Calculated properties

## a single W adatom on Ru(0001), with a full layer of H in fcc hollows, including any reaction with the surface
r2SCAN+rVV10 results
remark: this method missed its lab check; it reacts with the surface, and a lower structure may well be missing
binding energy against the free atom (positive if bound): 5.21 eV

## isolated Ag adatom on Mo(110), no reaction with the surface
PBEsol results
remark: the same calculation in r2SCAN+rVV10 missed its lab check
binding energy against the free atom (positive if bound): 3.04 eV

## a single Rh adatom on Si(100)-(2×1), with one OH and one H on each dimer, and every OH on the same side of the row, including any reaction with the surface
HSE06+D3(BJ)//r2SCAN+rVV10 results
remark: the same calculation in r2SCAN+rVV10 missed its lab check; may include a change of the surface itself; an atom lies within the surface; it reacts with the surface, and a lower structure may well be missing
binding energy against the free atom (positive if bound): 4.46 eV

## single Sb adatom on clean TiN(100), no reaction with the surface
r2SCAN+rVV10 results
remark: this method missed its lab check
binding energy against the free atom (positive if bound): 2.68 eV

## single Pd adatom on clean GaN(10$\bar{1}$0), no reaction with the surface
PBEsol results
remark: the same calculation in r2SCAN+rVV10 missed its lab check
binding energy against the free atom (positive if bound): 2.88 eV

## single aluminum adatom on bare WC(0001) ending in W, no reaction with the surface
r2SCAN+rVV10 results
remark: this method missed its lab check
binding energy against the free atom (positive if bound): 3.40 eV

## isolated Ag atom adsorbed on the clean α-Al$_2$O$_3$(0001) surface, no reaction with the surface
HSE06+D3(BJ)//r2SCAN+rVV10 results
remark: the same calculation in r2SCAN+rVV10 missed its lab check
binding energy against the free atom (positive if bound): 0.74 eV

## a single Co adatom on graphene, unreacted with the surface
rev-vdW-DF2 results
remark: the same calculation in r2SCAN+rVV10 missed its lab check
binding energy against the free atom (positive if bound): 1.15 eV

## a single Ti adatom on Cu(111), unreacted with the surface
RPBE results
remark: the same calculation in r2SCAN+rVV10 missed its lab check
binding energy against the free atom (positive if bound): 2.95 eV

## single Ag adatom on clean InP(110), no reaction with the surface
HSE06+D3(BJ)//r2SCAN+rVV10 results
remark: the same calculation in r2SCAN+rVV10 missed its lab check
binding energy against the free atom (positive if bound): 1.78 eV

## single Pt adatom on one-layer MoS$_2$, no reaction with the surface
PBEsol results
remark: the same calculation in r2SCAN+rVV10 missed its lab check; the program warned about an electronic state
binding energy against the free atom (positive if bound): 3.61 eV

## single Mn adatom on one-layer WSe$_2$, no reaction with the surface
PBEsol results
remark: the same calculation in r2SCAN+rVV10 missed its lab check
binding energy against the free atom (positive if bound): 0.80 eV

## single Ru adatom on α-cristobalite SiO2(101) with 4.9 NH2 per nm², no reaction with the surface
PBEsol results
remark: the same calculation in r2SCAN+rVV10 missed its lab check; may include a change of the surface itself; an atom lies within the surface; the surface is metastable, as it has a lower form
binding energy against the free atom (positive if bound): 3.12 eV

## lone Ru adatom on an octahedrally coordinated (1T) SnS$_2$ monolayer, no reaction with the surface
rev-vdW-DF2 results
remark: the same calculation in r2SCAN+rVV10 missed its lab check
binding energy against the free atom (positive if bound): 5.66 eV

## single adsorbed gold atom on the uncovered (100) facet of c-TaN in its distorted geometry, no reaction with the surface
RPBE results
remark: the same calculation in r2SCAN+rVV10 missed its lab check; a soft, vacancy-free slab, unlike the real crystal
binding energy against the free atom (positive if bound): 2.34 eV

## single Ag adatom on clean TaC(100), no reaction with the surface
r2SCAN+rVV10 results
remark: this method missed its lab check
binding energy against the free atom (positive if bound): 1.82 eV

## a single Mo adatom on bare rutile TiO2(110), unreacted with the surface
HSE06+D3(BJ)//r2SCAN+rVV10 results
remark: the same calculation in r2SCAN+rVV10 missed its lab check; the program warned about an electronic state; depends on the slab's thickness
binding energy against the free atom (positive if bound): 2.23 eV